## gas-phase silylation reaction Hf(CH3O)4 + Si2H6 → Hf(CH3O)3(SiH3) + SiH3OCH3
PBE0-D3(BJ)//ωB97X-D3(BJ) results
remark: not checked against measurements
enthalpy of reaction at 298 K: 71.3 kJ/mol

## gas-phase reaction TaF4(NiPr2) → TaHF4 + iPrN=CMe2
r2SCAN-D4//PBE0-D3(BJ) results
remark: not checked against measurements
reaction enthalpy at 298 K: 194.8 kJ/mol

## gas-phase reaction InCl2(NMe2) → InHCl2 + MeN=CH2
r2SCAN-D4//PBE0-D3(BJ) results
remark: not checked against measurements
reaction enthalpy at 298 K: 95.9 kJ/mol

## abstraction VOCl3(g) + SiH3(g) → VOCl2(g) + SiH3Cl(g)
PW6B95-D3(BJ)//ωB97X-D3(BJ) results
remark: the same calculation in ωB97M-V missed its lab check on transition metals' reaction enthalpies
enthalpy of reaction at 298 K: -151.5 kJ/mol

## gas-phase reaction Cu(dmap)2 → CuH(dmap) + CH3N(CH3)CH2C(CH3)O, dmap: 1-dimethylamino-2-propoxide
PBE0-D3(BJ) results
remark: not checked against measurements
reaction enthalpy at 298 K: 196.6 kJ/mol
reaction entropy at 298 K and 1 bar: 226 J/(mol K)

## gas-phase reaction IrCl(CO)2 + H2 → IrH(CO)2 + HCl
PBE0-D3(BJ) results
remark: not checked against measurements
reaction enthalpy at 298 K: 104.1 kJ/mol
reaction entropy at 298 K and 1 bar: 33 J/(mol K)

## the gas-phase reaction BH2(OSiMe3) → BH + SiMe3(OH)
PBE0-D3(BJ) results
remark: not checked against measurements
reaction enthalpy at 298 K: 509.6 kJ/mol
reaction entropy at 298 K and 1 bar: 143 J/(mol K)

## the gas-phase reaction Ge(vinyl)4 → GeH(vinyl)3 + C2H2
PBE0-D3(BJ) results
remark: not checked against measurements
reaction enthalpy at 298 K: 185.7 kJ/mol
reaction entropy at 298 K and 1 bar: 137 J/(mol K)

## the gas-phase reaction W(NtBu)2(NMe2)2 + NH3 → W(NtBu)2(NH2)(NMe2) + HNMe2
r2SCAN-D4//PBE0-D3(BJ) results
remark: not checked against measurements
reaction enthalpy at 298 K: 13.6 kJ/mol

## the gas-phase reaction Pt(acac)2 + HF → PtF(acac) + Hacac, acac: acetylacetonato
ωB97M(2)//PBE0-D3(BJ) results
remark: not checked against measurements
reaction enthalpy at 298 K: 209.0 kJ/mol

## gas-phase reaction BMe2(OMe) → BHMe2 + HCHO
PBE0-D3(BJ) results
remark: not checked against measurements
reaction enthalpy at 298 K: 239.4 kJ/mol
reaction entropy at 298 K and 1 bar: 161 J/(mol K)

## gas-phase reaction Al(CH3CH(CH2)CH3)2(hfac) → Al(CH3CH(CH2)CH3)(hfac) + CH3CH(CH2)CH3, hfac: hexafluoroacetylacetonate
ωB97M(2)//PBE0-D3(BJ) results
remark: not checked against measurements
reaction enthalpy at 298 K: 245.0 kJ/mol

## gas-phase reaction HfCl4 + C6H5OH → Hf(OC6H5)Cl3 + HCl, second reactant: a molecular model of a phenolic hydroxyl; surface modeled: an oxidised carbon mask, or a resist
PW6B95-D3(BJ)//ωB97X-D3(BJ) results
remark: not checked against measurements
enthalpy of reaction at 298 K: 2.0 kJ/mol

## gas-phase reaction HfCpCl3 + HOSiH2OSiH2OH → Hf(OSiH2OSiH2OH)CpCl2 + HCl, second reactant: a molecular model of a pair of neighbouring silanols; surface modeled: silica
ωB97M-V//ωB97X-D3(BJ) results
remark: not checked against measurements
enthalpy of reaction at 298 K: -20.4 kJ/mol
Gibbs free energy of the products relative to the reactants at 100 °C and 1 bar: 2.1 kJ/mol
Gibbs free energy of the products relative to the reactants at 200 °C and 1 bar: 8.8 kJ/mol
Gibbs free energy of the products relative to the reactants at 300 °C and 1 bar: 15.6 kJ/mol
Gibbs free energy of the products relative to the reactants at 400 °C and 1 bar: 22.5 kJ/mol

## homogeneous gas reaction MoO2Cl2 + HCHO → Mo(HCOO)(OH)Cl2 (addition route)
r2SCAN-D4//ωB97X-D3(BJ) results
remark: not checked against measurements
enthalpy of reaction at 298 K: -17.2 kJ/mol

## the gas-phase reaction Al(CH3CH(CH3)O)(N(CH3)2)2 → AlH(CH3CH(CH3)O)(N(CH3)2) + CH3NCH2
RPBE//PBE0-D3(BJ) results
remark: not checked against measurements
reaction enthalpy at 298 K: 112.1 kJ/mol

## gas-phase protolysis Ni(CH2CHCH2)Cp + CH3OH → Ni(CH3O)Cp + CH3CHCH2
ωB97M-V//ωB97X-D3(BJ) results
remark: this method missed its lab check on transition metals' reaction enthalpies
enthalpy of reaction at 298 K: 13.4 kJ/mol
Gibbs free energy of the products relative to the reactants at 100 °C and 1 bar: -5.9 kJ/mol
Gibbs free energy of the products relative to the reactants at 200 °C and 1 bar: -10.3 kJ/mol
Gibbs free energy of the products relative to the reactants at 300 °C and 1 bar: -14.5 kJ/mol
Gibbs free energy of the products relative to the reactants at 400 °C and 1 bar: -18.6 kJ/mol

## the gas-phase reaction AlH2(CH2CHCH2) → AlH + CH3CHCH2
r2SCAN+rVV10//PBE0-D3(BJ) results
remark: the same calculation in ωB97M-V missed its lab check
reaction enthalpy at 298 K: 168.9 kJ/mol

## gas-phase oxidative addition Ru(C2H5)Cp(CO) + CH4 → RuH(C2H5)(CH3)Cp(CO)
PW6B95-D3(BJ)//ωB97X-D3(BJ) results
remark: the same calculation in ωB97M-V missed its lab check on transition metals' reaction enthalpies
enthalpy of reaction at 298 K: 72.9 kJ/mol

## exchange reaction WOF4(g) + Si2H6(g) → WH(O)F3(g) + SiH3SiH2F(g)
r2SCAN-D4//ωB97X-D3(BJ) results
remark: not checked against measurements
enthalpy of reaction at 298 K: 29.8 kJ/mol

## abstraction ReF6(g) + SiH3(g) → ReF5(g) + SiH3F(g)
PW6B95-D3(BJ)//ωB97X-D3(BJ) results
remark: the same calculation in ωB97M-V missed its lab check on transition metals' reaction enthalpies; strong spin-orbit coupling is left out
enthalpy of reaction at 298 K: -250.5 kJ/mol

## gas-phase reaction SiH3F → SiHF + H2
RPBE//PBE0-D3(BJ) results
remark: not checked against measurements
reaction enthalpy at 298 K: 180.5 kJ/mol

## the gas-phase reaction La(NHtBu)3 → La(NH2)(NHtBu)2 + Me2C=CH2
ωB97M-V//PBE0-D3(BJ) results
remark: not checked against measurements
reaction enthalpy at 298 K: 65.7 kJ/mol
reaction Gibbs energy, Δ_rG, at T = 298 K and p = 1 bar: 5 kJ/mol
reaction Gibbs energy, Δ_rG, at T = 500 K and p = 1 bar: -39 kJ/mol
reaction Gibbs energy, Δ_rG, at T = 700 K and p = 1 bar: -84 kJ/mol

## exchange reaction MoI4(g) + Al(CH3)3(g) → Mo(CH3)I3(g) + Al(CH3)2I(g)
CCSD(T)//ωB97X-D3(BJ) results
remark: not checked against measurements
enthalpy of reaction at 298 K: -24.1 kJ/mol